First-principles data

compound  symmetry  case  method  remark  result
a C dangling bond (backed by three Si) with added H near the interface of SiO2 on the polar faces of 4H-SiC  -  1.0 Å into the 4H-SiC from interface 2, the C face, (000-1), of 4H-SiC against SiO2  r²SCAN  one site in one model; this method missed its lab check  d(C-H), q = 0 1.097 Å; harmonic C-H stretch frequency at charge 0 3039 cm⁻¹; anharmonic C-H stretch wavenumber, charge state 0 2923 cm⁻¹; harmonic C-D stretch wavenumber at charge state 0 2232 cm⁻¹; anharmonic ν(C-D), q = 0 2168 cm⁻¹
perovskite-phase CaTiO3 with 1 scandium and 1 tantalum co-substituted for titanium in every 8 formula units  -  lowest-energy config. found, stress = 0, SG P1, pseudocubic a ≤ b ≤ c  r²SCAN+rVV10  this method missed its lab check; the cell is polar, so this may be a frozen ferroelectric's response  soft-mode frequency along the a axis 85 cm⁻¹; frequency of the soft mode polarized along b 77 cm⁻¹; soft-mode wavenumber along c 85 cm⁻¹; fraction of the a-axis ionic permittivity due to the soft mode 0.31; ratio of the soft-mode dielectric strength to the ionic permittivity along b 0.32; fraction of the c-axis ionic permittivity due to the soft mode 0.28
α-quartz silicon dioxide  P3221, trigonal  C at an interstitial site, charge -1, spin 1/2, about C1 symmetry, nucleus: O with 1 C at 1.33 Å and 1 Si at 1.84 Å, part of the defect, 1.33 Å from the atom with the most spin  DD-PBE0 on HSE06 geometries  the sign means little, as η is near 1  eQV_zz/h at the ¹⁷O nucleus -9.65 MHz
unimolecular decomposition of the isolated Ge(SiH3)2 cation to Ge(SiH3) + SiH3⁺  -  -  ωB97M-V//ωB97X-D3(BJ)  not checked against measurements  E_diss at 0 K 2.71 eV
tetragonal La2Ni5C3  P4/mbm, tetragonal  cell and coordinates from the r²SCAN meta-GGA  r²SCAN  -  average carrier speed at the Fermi level 2.05 ×10⁵ m/s
amorphous 1:1:2 indium-gallium-zinc oxide  -  Ga atom (neighbours O at 1.83, 1.85 and 1.86 Å; H at 1.63 Å; nearest metal Ga at 3.02 Å; 1.63 Å from the defect) at an O vacancy holding two H (charge +1; as two H on metals; the missing O was bonded to 1 Ga and 2 Zn; nearest metals Ga at 1.9 Å, Zn at 2.0 Å, Zn at 2.2 Å, Zn at 3.2 Å and Ga at 3.3 Å)  LAK on r²SCAN geometries  a learned potential made the glass; the structure isn't a minimum in HSE06; this form is never the stable one in HSE06  s-orbital spin population in the atom's PAW sphere 0.001 electrons; p component of the local spin magnetization in the PAW sphere 0.005 electrons; d component of the site-projected spin magnetisation (PAW sphere) 0.001 electrons
Ru(acac)3* decomposition to Ru(CH3C(O)CHC(CH2)O)(acac)2* and H* over Ru(0001)  -  acac: acetylacetonate  harmonic transition-state theory on RPBE//rev-vdW-DF2  close to its periodic image, so may depend on the cell's size  log10 of the backward rate constant in site⁻¹ s⁻¹ at 300 °C and unit coverages 7.6
acid dissociation [Ti(OH)3(H2O)3]⁺ ⇌ [Ti(OH)4(H2O)2] + H⁺ in water  -  -  ωB97M-V/SMD//B3LYP-D4 with 12 explicit outer waters  this method missed its lab check; the method's mean absolute error on like measurements is 1.6 log units  −log Ka at 25 °C 8.1; standard Gibbs free energy of reaction at 25 °C 46.2 kJ/mol